Formula	Symmetry	System	Method	Spin polarisation near the Fermi level [%]	Maximum local spin moment [Bohr magnetons]
cubic EuHg (110)	Pm-3m	8.1 Å film	HISS	-2.76	7.056